## MgPb₂Sn₂Te₅ in R3m, no. 160
PBEsol results
mean atomic volume: 31.0 Å^3/atom

## Al7PSb6 in I-4m2, +0.5% uniaxial strain along [100]
r2SCAN results
mean atomic volume: 28.2 Å^3/atom